First-principles data

We ran HSE06 on rhombohedral Ba3Sr4O7 [R-3m] and found that its total (electronic + ionic) dielectric constant is 28.1.

We ran r2SCAN on monoclinic CaPd4Si3 [P21/m] and found that its atomic volume is 16.6 Å3/atom.

We ran HSE06 on hexagonal Mg8ZnN6 [P63/mcm] and found that its calculated min. direct gap is 2.20 eV, its volumetric mass density is 3.08 g/cm^3 and its energy relative to competing phases is 53 meV/atom.

We ran Ziman's formula (on r2SCAN's electron-phonon coupling, with PBEsol's spin-orbit correction) on hexagonal Ti3Ir2In3 [P-62m] and found that its temperature coefficient of resistivity (TCR) due to electron-phonon scattering at 300 K is 0.372 % per K.